Calculated properties

Task: estimate the GGA-PBEsol result for Pb(Sn) in Ag5Sn (R32, No. 155) (12.5% Pb).
Answer: DOS within ~0.4 eV of E_F 0.262 states/eV per atom

Task: estimate the MACE-MPA-0 (machine-learned potential) result for TaNbWSi6 (Fmm2, No. 42).
Answer: mean atomic volume 14.1 Å³/atom

Q: What does r²SCAN+D3(BJ) give for Ti5Cu3Al2 (P3m1, No. 156)?
A: The DOS within ~0.4 eV of E_F is 0.764 states/eV per atom.

Task: estimate the HSE06+BSE result for a sheet of CaMgSbI (R-3m) (1 layer).
Answer: binding energy of the lowest zero-momentum exciton 0.463 eV

Task: estimate the PET-MAD-S 1.6+D3(BJ) (machine-learned potential) result for the (010) facet of Ag2HgGeSSe3 (Cm, No. 8) (4.1 Å film).
Answer: specific surface energy 0.52 J m⁻²

Task: estimate the GGA-PBEsol result for Co2AgCu (I4/mmm, No. 139).
Answer: mean atomic volume 12.3 Å³/atom

Task: estimate the HSEsol result for TaNb2MoC2 (P3m1, No. 156).
Answer: DOS within ~0.4 eV of E_F 0.279 states/eV per atom

Q: What does HSE give for neutral H(i) in HfPdCu (P4/nmm, No. 129) (24-atom cell)?
A: The DOS within ~0.4 eV of E_F is 0.228 states/eV per atom.

Q: What does PET-OMat-S (machine-learned potential) give for Ag3Br3Cl2 (Cm, No. 8)?
A: The compression modulus is 11 GPa.

Q: What does rVV10 give for neutral Va(Hf) (next to 1 S and 5 Se) in Hf3VS2Se6 (Cm, No. 8) (36-atom cell, from the pure elements)?
A: The formation energy is 6.20 eV.

Task: estimate the PET-OMat-S (machine-learned potential) result for Mg(Sn) in AuInSn (P42/mmc, No. 131) (1 in 8).
Answer: substitution energy E_sub -0.77 eV

Q: What does r²SCAN+rVV10 give for As(S) in CsLiFeS2 (Cmme, No. 67) (1 in 12)?
A: The substitution energy E_sub is 2.51 eV.

Task: estimate the r²SCAN result for As(N) (site 3 of 5) in InGa5N5Sb (P3m1, No. 156) (1 in 15).
Answer: substitution energy E_sub 1.30 eV

Q: What does HSE give for the (110) surface of CaZrIr2 (P4/mmm) (4.5 Å film) (remark: doubtful: it includes the strain energy of another functional's geometry)?
A: The specific surface energy is 1.45 J m⁻².

Q: What does GGA-PBEsol give for the (101) facet of Sr3Ti2O6 (I4/mmm, No. 139) (7.6 Å film)?
A: The vacuum work function is 1.81 eV.

Task: estimate the PET-MAD-S 1.6 (machine-learned potential) result for the (100) facet of BaRuPF (P4/nmm, No. 129) (10.2 Å film).
Answer: specific surface energy 1.10 J m⁻²

Q: What does r²SCAN give for the (11-20) surface of TaW3N4 (P-6m2) (5.7 Å film)?
A: The vacuum work function is 4.61 eV.

Q: What does vdW-DF-cx give for TiCoCuSn (F-43m, No. 216)?
A: The calculated HOMO-LUMO energy gap ΔE_HL is 0.053 eV.

Task: estimate the GGA-PBEsol result for Al2BPAs2 (P3m1, No. 156).
Answer: effective mass of electrons 0.17 m0

Task: estimate the HISS result for In7PAs4Sb2 (R3m).
Answer: calculated HOMO-LUMO energy gap ΔE_HL 0.000 eV

Q: What does optPBE-vdW give for LaCN2F (Cmcm, No. 63) (remark: doubtful: it includes the strain energy of another functional's geometry)?
A: The E_f is -1.88 eV per atom.

Q: What does r²SCAN give for the (010) facet of Au4Cu5Zn (C2/m, No. 12) (5.8 Å film)?
A: The vacuum work function is 4.75 eV.

Q: What does r²SCAN+rVV10 give for TiPdSi (P-62m, No. 189)?
A: The DOS within ~0.4 eV of E_F is 0.569 states/eV per atom.

Task: estimate the HSE result for the (010) facet of Cd2Zn3Se2Te3 (Cm, No. 8) (8.6 Å film).
Answer: E_vac − E_CBM 3.54 eV